Simulation summary

ωB97M-V/SMD//B3LYP-D4 gives the aqueous cleavage of the Si-N bond of Si(OSiH3)(NH2)2-NHSiH3 (a cluster model of silicon oxynitride) by HF2⁻ (3 further explicit waters, etchant at 1 mol/L, associative path) (remark: this method missed its lab check; the change with temperature is unreliable; probably overstates the barrier, as another protonated group would leave first; ωB97M-V's Si-N barriers are far below those from measured etch rates) a Gibbs free energy barrier at 80 °C (largest rise from the reactants or any preceding minimum) of 88.1 kJ/mol and a log10 of the per-bond transition state theory rate in s⁻¹ at 80 °C in 1 M etchant of -0.2.

ωB97M-V without VV10//ωB97X-D3(BJ) gives gaseous InCl2(NSi2H6) (name: dichloro(disilylamido)indium) (remark: not checked against measurements) an isotropic static electronic polarizability of 18.0 Å3.

transition-state theory on r2SCAN+rVV10 (no better than guessing on published processes) gives the initial uptake of tetrakis(dimethylamido)hafnium after the inhibitor (dimethylamino)trimethylsilane (100 Pa; a full layer wherever it stays) on bare W(110) versus hydroxylated monoclinic ZrO2(-111), with 4.5 bridging OH per nm² (precursor at 10 Pa) (remark: this method missed its lab check on sticking probabilities; first steps on ideal surfaces, not a film's selectivity; this approach missed its lab check on selectivity; uptake on W(110) may be too high) an orders of magnitude by which uptake on W(110) is faster than on ZrO2 at 150 °C of 38.6.

rev-vdW-DF2 gives CCHCHO adsorbed on Co(0001) a Bader charge on the adsorbate (net) of -0.84 e, a change in work function due to adsorption of one adsorbate per 0.85 nm² of -0.54 eV and a wavenumber of the stiffest harmonic adsorbate mode of 3043 cm-1.

transition-state theory on ωB97M(2)//PBE0-D3(BJ) gives the gas-phase reaction InH2Cl → InH + HCl (remark: not checked against measurements) a base-10 logarithm of the high-pressure limiting rate constant (in s⁻¹) at 200 °C of -8.1, a base-10 logarithm of the high-pressure limiting rate constant (in s⁻¹) at 300 °C of -4.3 and a base-10 logarithm of the high-pressure limiting rate constant (in s⁻¹) at 400 °C of -1.6.

rev-vdW-DF2 gives CHNC on Ni-terminated δ-Ni2Si(100), axes b < a < c a Bader charge on the adsorbate (net) of -0.66 e, a change in work function due to adsorption of one adsorbate per 1.05 nm² of 0.08 eV and a wavenumber of the stiffest harmonic adsorbate mode of 2986 cm-1.

ωB97M-V//ωB97X-D3(BJ) predicts that gaseous MnI2 (name: manganese diiodide) (remark: not checked against measurements; includes a large, rough spin-orbit shift; spin-contaminated) has an ionization energy without geometry relaxation of 9.46 eV.

r2SCAN+rVV10 gives a surface Mo atom (bonded to O and 10 Mo, and to N of the adsorbate; 0.9 Å below the adsorbate-free surface's top heavy atom; one of 2 alike) beside reacted ZrCp(NMe2)3 (split into C9H17N2Zr (on Mo and O) and C2H6N (on Mo)) on Mo(110)-(2×1) with 0.5 ML of O in threefold hollow sites (coverage 0.89 per nm²) (remark: other products may be lower) a d_Mo-O of 2.15 Å, a shortest Mo–Mo bond length of 2.58 Å, a d_max(Mo–Mo) of 3.34 Å and an interatomic distance of the Mo-N bond (substrate to adsorbate) of 2.45 Å.